DFT results

| crystal | symmetry | case | method | remark | result |
|---|---|---|---|---|---|
| amorphous indium gallium oxide with an atomic In:Ga ratio of 3:1 | - | metal with a share of the trapped electrons at an O vacancy holding one H (charge -1; with two electrons trapped on metals) | LAK ΔSCF on r2SCAN geometries | not checked against measurements; a learned potential made the glass; most sites may ionize in a larger cell; some sites aren't minima in HSE06; some sites include a lasting rearrangement of the glass; most sites are probably less stable than at charge +1 | Ga 2p binding energy shift scatter (1σ, 8 sites where the selected atom is Ga) 0.29 eV; In 3d binding energy shift scatter (1σ, 25 sites where the selected atom is In) 0.24 eV |
| amorphous gallium zinc oxide with an atomic Ga:Zn ratio of 5:1 | - | O atom (bonded to 3 Ga; 2.81 Å from the defect) at interstitial H (charge -1; as H on metal; nearest metals Ga at 1.6 Å, Ga at 2.3 Å, Ga at 2.8 Å, Ga at 2.9 Å and Zn at 3.0 Å) | HSE06 on r2SCAN geometries | such values missed their lab check; a learned potential made the glass; usually not the lowest form at this charge | nuclear quadrupole coupling constant C_Q of ¹⁷O 5.83 MHz |
| amorphous In-Ga-Zn oxide (In:Ga:Zn = 3:2:1) | - | O atom (bonded to 2 In and 2 Ga; 2.44 Å from the defect) at an O vacancy holding two H (charge 0; as two H on metals; the missing O was bonded to 1 In and 2 Ga; nearest metals Ga at 2.1 Å, In at 2.1 Å, Ga at 2.4 Å, Ga at 3.2 Å and In at 3.7 Å) | LAK on r2SCAN geometries | such values missed their lab check; a learned potential made the glass | nuclear quadrupole coupling constant C_Q of ¹⁷O 2.70 MHz |
| cuprite (Cu2O) | - | Cu-site C (C_{Cu}) | HSE06 | a further charge may be stable | lowest stable defect charge state -1 e |
| monoclinic HfO2(001) between Ti3AlC(001) electrodes | - | O atom (bonded to 4 Hf at 2.11 to 2.37 Å; 3.7 Å from the defect's centre; 4.3 Å into the monoclinic HfO2(001) from the electrode's outer plane) at H on O's site (1.6 Å into the monoclinic HfO2(001) from the electrode's outer plane) in a stack | PBEsol ΔSCF on r2SCAN geometries | atoms' shifts narrowly missed their lab check; one small model of the interface; the stack's own moments are left out | O 1s binding energy shift with respect to the same atom without the defect -0.33 eV; O 1s initial-state shift referenced to the same atom without the defect -0.26 eV; final-state relaxation contribution to the O 1s BE shift vs. the same atom with no defect -0.07 eV |
| ordered Hf0.5Zr0.5O2 | P2_1 | Ar interstitial defect (Ar_{i}), alloy with an ordered atomic arrangement | r2SCAN with HSE06 band edges | the carriers may be the host's own; a lower state may be missing; the guest may have taken a host atom's site | no-phonon line energy for electron trapping by the defect in charge state +2 3.61 eV |
| solid Ga(C9H16NO2)3 (C9H16NO2 has SMILES CCOCCN=C(C)C=C(C)[O-]) | - | molecular crystal, space group P21/c, 4 formula units per primitive cell | PBE0-D4//rev-vdW-DF2 | the same calculation in rev-vdW-DF2 missed its lab check on differences between like compounds | E_sub (no ZPE or thermal corrections) 143.9 kJ mol⁻¹; sublimation enthalpy at 298 K from the static energy with a −2RT correction 139.0 kJ mol⁻¹; D4 dispersion correction to the static sublimation energy 163.6 kJ mol⁻¹ |
| inward F diffusion at Cu(100) | - | the most weakly bound atom of an adsorbed layer of 5.1 F atoms/nm² (3 per cell), with the others left on the surface, from its most stable site on the surface to that 2.15 to 4.3 Å deep | r2SCAN+rVV10 + harmonic transition-state theory on rescaled rev-vdW-DF2 geometries and vibrations | not checked against measurements; a lower route may have been missed; the saddle leads to a state with another adatom moved | decadic logarithm of the 200 °C rate coefficient in s⁻¹ -24.1; decadic logarithm of the 300 °C rate coefficient in s⁻¹ -17.8; decadic logarithm of the 400 °C rate coefficient in s⁻¹ -13.3 |
| Si2H6 adsorbed on hydroxylated monoclinic HfO2(001), with 7.6 bridging OH per nm² | - | coverage 0.95 per nm², intact | r2SCAN+rVV10 | not checked against measurements | adsorption energy E_ads (negative = exothermic) -0.50 eV |
| β-Si3N4 | - | Al-C pair (Al_{Si}–C_{Si}), minimum-energy configuration at every charge state | r²SCAN | the pair may not be bound; not checked against measurements | relaxation volume for q = -2, E_F at the VBM 1.5 Å^3; relaxation volume at charge -2, Fermi level at the bottom of the conduction band -3.1 Å^3 |
| decomposition of surface-bound CH3CH(CH3)OH to surface-bound CH3CH(CH3)O and H on Mo(110) with 3.6 coadsorbed PF3 per nm² | - | surface cell area 1.12 nm² | harmonic transition-state theory on RPBE//rev-vdW-DF2 | any barrier to entering the layer is left out; may be too fast, as any rise to the separated fragments isn't counted | log10 of the probability of reaction per impinging gas molecule at 300 °C, provided the layer does not block it -7.4 |
| fluorinated (010)-oriented beta-phase Ga2O3, fluorine areal density 11.6×10¹⁴ cm⁻² | - | ligand transfer F* + BCl3 → Cl* + BFCl2, which hands Cl to a top Ga atom (originally bonded to 3 F and 2 O), 1.37 nm² surface cell | rev-vdW-DF2//r2SCAN+rVV10 | not checked against measurements; the surface is metastable, as it has a lower form | binding energy of the reactant on the surface before reaction (negative if bound) -1.26 eV |